Tl2U2HfSe6 (space group C2/m)
functional: r²SCAN+rVV10
onset of opposite-spin states below the top of the valence band: 1.44 eV
opposite-spin conduction band edge above the CBM: 0.30 eV

GaNi2Ba2 (space group R-3m, #166)
functional: r²SCAN+rVV10
small-sphere absorption in water over the 400–700 nm range: 25 μm²/μm³
small-sphere absorption in water over the 700–1350 nm range: 8.5 μm²/μm³

Bi2CuBa (space group P4/nmm, #129)
functional: r²SCAN+rVV10
bare intraband plasma frequency ħω_p: 4.90 eV
minimum principal-axis bare plasma energy ħω_p,min: 1.41 eV
lowest plasmon energy: 11.60 eV
solar absorptance of an opaque sample: 45 %
daylight transmission at 10 nm thickness: 57 %
hyperbolic window width: 0.65 eV

Zr6RhAs2 (space group P-62m)
functional: DFT-r2SCAN
CIE L*: 79
color coordinate a*: -2
b* value: 4
chroma C*: 5

Ni4MgNdH7 (space group F-43m, #216)
functional: DFT-r2SCAN
shear modulus μ: 34.1 GPa
E: 93.3 GPa
Poisson ratio: 0.37
mass density: 6.13 g/cm³
bulk modulus: 117 GPa
AU: 0.00

C6H16N6NiS2 (space group P-1, #2)
functional: r²SCAN+rVV10
elastic modulus c44: 15.0 GPa
elastic modulus c55: 16.4 GPa
elastic modulus c66: 6.2 GPa
elastic modulus c14: 5.0 GPa
elastic modulus c15: -6.2 GPa
elastic modulus c16: -1.7 GPa

GdK2P2S7 (space group C2, #5)
functional: r²SCAN+rVV10
heat of formation: -1.19 eV per atom

FeCu2SiS4 (space group Pmn21, #31)
functional: DFT-r2SCAN
shear modulus μ: 34.1 GPa
E: 90.2 GPa
Poisson ratio: 0.32
mass density: 3.94 g/cm³
bulk modulus: 84.9 GPa
AU: 0.26
observed: density 3.85 g/cm³ (orthorhombic, calculated from X-ray cell)

Fe2TaY (space group P4/mmm, #123)
functional: DFT-r2SCAN
N(EF) including spin-orbit coupling: 0.84 per eV per atom
cohesive energy with SOC: 5.05 eV per atom

C16H20CaO12P2 (space group P-1, #2)
functional: r²SCAN+rVV10
average Ca Bader charge: 1.68 e
average H Bader charge: 0.30 e
average C Bader charge: 0.10 e
average P Bader charge: 3.64 e
average O Bader charge: -1.39 e

Cu3Ba (space group P63/mmc, #194)
functional: DFT-r2SCAN
hyperbolic window width: 0.00 eV
mean interband ε″ (800–2500 nm): 39

Bi2Sn4In5 (space group C2/m, #12)
functional: DFT-r2SCAN
absorptive part of the interband relative permittivity at 3 eV: 6.4
absorptive part of the interband relative permittivity at 5 eV: 2.1